At the DFT (PBE) level, AuPdSn$_{2}$ (No. 164) shows a mean density of states in a window of roughly ±0.2 eV centred on E$_{F}$ of 0.368 states/eV per atom and an average Fermi velocity of 9.480 10⁵ m/s.